{"compound": "SnSi4C5", "space_group": "Imm2, orthorhombic", "system": "ε_biax = +0.5% in the (001) plane", "method": "GFN1-xTB (tight binding)", "cell volume per atom [Å3/atom]": 11.7}
{"compound": "intermetallic TiNiAl", "space_group": "Amm2, orthorhombic", "system": "[010] axis strained uniaxially by +3%", "method": "PET-OMat-S (machine-learned potential)", "cell volume per atom [Å3/atom]": 14.3}
{"compound": "HfGe2TiO8", "space_group": "Cmmm, orthorhombic", "method": "DFT-PBE", "E_form [eV atom⁻¹]": -2.42}
{"compound": "Li3TaSe2Te2", "space_group": "Cmm2", "method": "DFT-PBEsol", "cell volume per atom [Å3/atom]": 32.3}
{"compound": "hafnium zirconium oxide (HfZr4O10)", "space_group": "I4/m, tetragonal", "system": "+1.5% biaxial strain parallel to (100), zero out-of-plane strain", "method": "SevenNet-l3i5 (machine-learned potential)", "energy difference ΔE with respect to the unstrained lattice [meV/atom]": 9.037, "half-trace of the in-plane stress tensor (compression negative) [GPa]": 8.399}
{"compound": "copper gallium sulfide (CuGaS2)", "space_group": "P3m1, trigonal", "method": "SCAN", "D(E) averaged from about 0.2 eV below to about 0.2 eV above EF [states/eV per atom]": 0.117}
{"compound": "thorium germanide (Th2Ge)", "space_group": "I4/mcm, tetragonal", "method": "DFT-r2SCAN", "cell volume per atom [Å3/atom]": 28.0}
{"compound": "wurtzite GeC", "space_group": "P63mc", "system": "at 1.5 GPa", "method": "DFT-PBE", "calculated minimum direct energy gap [eV]": 3.019}
{"compound": "In2SeS", "space_group": "Pm, monoclinic", "system": "ε_biax = -1.2% in the (001) plane", "method": "PBE+D3(BJ)", "reciprocal of the direction-averaged inverse hole effective mass [m_0]": 0.217, "energy difference ΔE with respect to the unstrained lattice [meV/atom]": 2.163, "half-trace of the in-plane stress tensor (compression negative) [GPa]": -1.013}
{"compound": "lanthanum lutetium aluminum oxide (LaLuAl2O6)", "space_group": "P4/mmm, tetragonal", "system": "external pressure of 10 GPa", "method": "DFT-r2SCAN", "remark": "doubtful", "reciprocal of the direction-averaged inverse hole effective mass [m_0]": 0.873}
{"compound": "chromium gallium bromide (CrGaBr6)", "system": "two-dimensional crystal", "method": "DFT-PBEsol", "maximum local spin moment [μB]": 2.699}
{"compound": "L12 CuNi3", "system": "external pressure of 6 GPa", "method": "DFT-r2SCAN", "Fermi-surface average of vF [10⁵ m/s]": 3.591, "maximum local spin moment [μB]": 0.601}
{"compound": "molybdenum selenide (MoSe2)", "system": "two-dimensional crystal, -1.5% in-plane biaxial strain", "method": "DFT-PBEsol", "energy difference ΔE with respect to the unstrained lattice [meV/atom]": 6.907, "mean normal membrane stress (tension positive) [N/m]": -2.302}
{"compound": "potassium lanthanum titanium oxide (KLaTi2O6)", "space_group": "Amm2, orthorhombic", "system": "external pressure of 2 GPa", "method": "DFT-PBE", "distance from oxygen to the furthest atom in its first coordination sphere [Å]": 2.032, "relative volume change [%]": -1.547}
{"compound": "MgSiO2I2", "space_group": "Pmm2, orthorhombic", "method": "PBE+D3(BJ)", "mass density [g/cm3]": 4.924, "average nearest-neighbour interatomic distance [Å]": 2.179, "length of lattice vector a [Å]": 3.459, "b-axis lattice constant [Å]": 3.616, "lattice parameter c [Å]": 9.118, "average of the 4 shortest interatomic distances from the Si site [Å]": 1.906}
{"compound": "gallium aluminum arsenide (GaAl3As4)", "space_group": "P-3m1, trigonal", "method": "PET-MAD-S 1.6 (machine-learned potential)", "cell volume per atom [Å3/atom]": 18.5}
{"compound": "lead zirconium hafnium oxide (Pb2ZrHfO6)", "space_group": "Pmm2, orthorhombic", "method": "DFT-r2SCAN", "remark": "doubtful", "reciprocal of the direction-averaged inverse hole effective mass [m_0]": 0.606}
{"compound": "SrFeCO2", "space_group": "P4/mmm", "system": "+2.4% biaxial strain in the (100) plane", "method": "DFT-PBEsol", "cell volume per atom [Å3/atom]": 11.8}
{"compound": "BaPbZrNbO6", "space_group": "P4mm, tetragonal", "system": "external pressure of 5 GPa", "method": "DFT-PBEsol", "D(E) averaged from about 0.2 eV below to about 0.2 eV above EF [states/eV per atom]": 0.250}
{"compound": "cobalt germanide (CoGe)", "space_group": "Pm-3m, cubic", "method": "DFT-PBE", "magnetization M [Bohr magnetons per atom]": 0.39}
{"compound": "Ti2V2CN", "space_group": "I-4m2, tetragonal", "method": "DFT (LDA)", "E_form [eV atom⁻¹]": -1.04}
{"compound": "Si8C5Ge3", "space_group": "Cm", "system": "-2.4% uniaxial strain along [001]", "method": "PET-OMat-S (machine-learned potential)", "energy difference ΔE with respect to the unstrained lattice [meV/atom]": 5.428, "σ_uniaxial (tensile > 0) [GPa]": -5.221}
{"compound": "tantalum tungsten sulfide (Ta3WS8)", "space_group": "Imm2, orthorhombic", "system": "+2.4% biaxial strain parallel to (010), zero out-of-plane strain", "method": "PBE+D3(BJ)", "energy difference ΔE with respect to the unstrained lattice [meV/atom]": 17.10, "half-trace of the in-plane stress tensor (compression negative) [GPa]": 6.105}
{"compound": "ZrSi5N8", "space_group": "R-3m", "method": "DFT-PBEsol", "calculated band gap [eV]": 1.49}
{"compound": "magnesium zinc oxide (MgZnO2)", "space_group": "Pmn21, orthorhombic", "method": "DFT-PBEsol", "distance from oxygen to the furthest atom in its first coordination sphere [Å]": 2.028}
{"compound": "ZrO2", "space_group": "P42/nmc", "method": "RPBE", "remark": "doubtful", "reciprocal of the direction-averaged inverse hole effective mass [m_0]": 1.560}
{"compound": "Li2ZnTaO4", "space_group": "P-6m2", "method": "PET-OMat-S (machine-learned potential)", "lowest zone-center optical phonon frequency (negative if imaginary) [cm^-1]": 49.40}
{"compound": "ZrSi2O6", "space_group": "C222, orthorhombic", "system": "external pressure of 12 GPa", "method": "DFT-PBEsol", "reciprocal of the direction-averaged inverse hole effective mass [m_0]": 1.642}
{"compound": "intermetallic Ag4InBi", "space_group": "P-6m2, hexagonal", "method": "DFT (LDA)", "remark": "doubtful: it includes the strain energy of another functional's geometry", "E_form [eV atom⁻¹]": 0.14}
{"compound": "SiCO4", "space_group": "Cmmm, orthorhombic", "method": "HSE06@PBE", "calculated minimum direct energy gap [eV]": 4.525}
{"compound": "hafnium tungsten telluride (HfWTe8)", "space_group": "P422, tetragonal", "method": "DFT-PBEsol", "cell volume per atom [Å3/atom]": 28.8}
{"compound": "cobalt platinum silicide (Co3PtSi4)", "space_group": "R3, rhombohedral", "method": "PET-OMat-S (machine-learned potential)", "G_VRH [GPa]": 75.09, "polycrystalline Young's modulus (Hill) [GPa]": 200.9, "elastic tensor component C11 [GPa]": 306.3, "elastic tensor component C12 [GPa]": 154.4, "elastic tensor component C13 [GPa]": 146.4, "elastic tensor component C33 [GPa]": 348.3}